First-principles data

Calculations on Mg$_{4}$ZnO$_{5}$(100) surface in #12 (17.2 Å film) with PBE yield an electron affinity (EA) of 4.06 eV.
With HSE06, we obtain for a 2D slab of WMoS$_{4}$ in #51 (1 layer) an electron affinity (EA) of 3.87 eV.
With PBE0@PBE, we obtain for a sheet of α-TeI in P-1 (1 layer) an electron affinity (EA) of 4.04 eV.
With HSE06, we obtain for Ga$_{3}$AsSb$_{2}$(100) surface in #119 (8.4 Å film) an electron affinity (EA) of 3.80 eV.
With PBE, we obtain for α-tin(110) surface (11.6 Å film, hydrogen-capped) an electron affinity (EA) of 4.13 eV.
With HSE06@PBE, we obtain for MgSnO$_{2}$(010) surface in #11 (7.1 Å film) an electron affinity (EA) of 2.59 eV.
With LDA, we obtain for copper(I) oxide(111) surface in #224 (5.0 Å film) an electron affinity (EA) of 4.76 eV. In experiments on Cu2O (cuprite, Pn-3m), the electron affinity is 3.1 eV (300 K, approximate value).
With BLYP, we obtain for a sheet of Ga2TeSe an electron affinity (EA) of 3.81 eV.